Computed values

r2SCAN with HSE06 band edges gives interstitial Ti in YAG (Y3Al5O12) in Ia-3d (in the growth that favours it most, with chemical potentials relative to the elements of -0.41 eV for Ti) (remark: a lower state may be missing; an unsure finite-size correction; not checked against measurements) a formation energy E_f of the defect with charge +4 for a Fermi level at the top of the valence band of -10.74 eV, a formation energy E_f of the defect with charge +3 for a Fermi level at the top of the valence band of -7.83 eV and a defect formation enthalpy with the Fermi energy at midgap of 1.55 eV.
r2SCAN+rVV10 predicts that RuO4 adsorbed on a full inhibitor layer of trimethoxy(phenyl)silane (bound by SiPh(OMe)3 + H* → SiC8H11O2* + CH4O; 2.1 per nm²) on amorphous SiO2 with 4.1 OH/nm² (1.45 nm² cell) (remark: not checked against measurements; one patch of a glass that a learned potential made; the slab has a lower form) has an energy of molecular adsorption, with negative values meaning bound of -0.53 eV.
PBE0-D3(BJ)//ωB97X-D3(BJ) gives the F-loss channel forming NbOF2⁻ in DEA to gaseous NbOF3 (remark: not checked against measurements) a 0 K thermochemical limit for the reaction of 4.68 eV.
DFT (r2SCAN) gives the recoil ejection of SiCl from the surface of HCl/Si(100) at a coverage of 0.8 HCl per nm² (starting from the clean p(2×2) buckled-dimer surface) (kick along the outward normal to the group SiCl as a whole, which has 3 Si-Si bonds to the surface and whose Si lies 1.94 Å below the highest atom, 1.18 nm² cell at 0 K) a mean length of its Si-Si bonds to the surface (before the kick) of 2.38 Å, a Si-Cl bond length within the group (before the kick) of 2.08 Å and a net charge of the group from Bader analysis before the impulse of -0.16 e.
r2SCAN-D4/SMD//B3LYP-D4 gives the oxidative attack of aqueous HO2⁻ on the Ge–Si bond of the GeH(SiH3)(OH)–SiH3 cluster model of SiGe (3 further explicit waters, etchant at 1 mol/L, an alternative to the lowest path found, multistep oxidation) (remark: this method missed its lab check; the vibrations don't confirm a saddle; ωB97M-V's barriers for Ge and SiGe are far above those from measured etch rates) a maximum Gibbs energy rise from the reactants or any minimum to a later transition state at 25 °C of 31.0 kJ/mol.
HSE06+rVV10 on r2SCAN+rVV10 geometries gives single Al atom on suspended single-layer 1T-PtS2 with one V_S in the top face (where it lands from above, in a periodic sheet of 47 atoms) a top filled electronic level, measured from the vacuum level on the side where the atom sits of -6.04 eV and a LUMO energy relative to the vacuum level on the atom's side of -5.61 eV.
PBE0-D3(BJ) gives the gas-phase reaction SnH3(NHtBu) → SnH3 + NHtBu (remark: not checked against measurements) a ΔH_diss(298 K) of the bond of 270.3 kJ/mol and a ΔS of reaction at T = 298 K and p = 1 bar of 170 J/(mol K).
PBE0-D3(BJ)//ωB97X-D3(BJ) gives the gas-phase DEA channel MnH(CO)3 + e⁻ → MnH(CO)2⁻ + CO (remark: not checked against measurements; a ground state's spin is unsure) a 0 K thermochemical limit for the reaction of -0.36 eV.
one-shot HSE06 on r2SCAN+rVV10 orbitals and geometries predicts that a free-standing (110) film of 8 cation layers cut from monoclinic (P21/c) HfO2 (with 1 HCl taken up on each face per 38 Å² cell) (remark: not checked against measurements; sensitive to the arrangement of H; the k-mesh can miss a band edge) has an electron affinity E_vac − EC (bulk EC, avg. of both faces) of 3.17 eV.
transition-state theory on r2SCAN+rVV10 gives bis(ethylcyclopentadienyl)ruthenium adsorbed on a full inhibitor layer of 2,2,6,6-tetramethyl-3,5-heptanedione (enol) (bound by Hthd → C11H19O2* + ½ H2; 1.9 per nm²), less one molecule per cell, on bare ruthenium(0001) (1.57 nm² cell) (remark: not checked against measurements; the inhibitors move aside, over an unknown barrier; with estimated vibrations) an Arrhenius parameter Ea of molecular desorption at 250 °C of 1.55 eV, a log₁₀ of the Arrhenius prefactor for desorption of the intact molecule, in s⁻¹, at 250 °C of 18.5, a log10 of the molecular desorption rate constant in s⁻¹ at 150 °C of 0.0, a log10 of the molecular desorption rate constant in s⁻¹ at 250 °C of 3.6 and a log10 of the molecular desorption rate constant in s⁻¹ at 350 °C of 6.0.
r2SCAN with semicore states predicts that an O atom (bonded to 2 In and 1 Ga at 1.82 to 2.31 Å) in amorphous InGaZnO4 of low density (4.75 g/cm³) (defect-free, quenched sample 1) (remark: such values missed their lab check; a learned potential made the glass) has a ¹⁷O quadrupolar coupling constant C_Q of 4.75 MHz.
DFT (r2SCAN) predicts that the bound vacancy–sulfur pair in copper in Fm-3m (S next to 12 Cu) has a d_min(S-Cu) of 2.56 Å and an off-center displacement of S from the vacancy at the nearest ideal Cu site of 0.00 Å.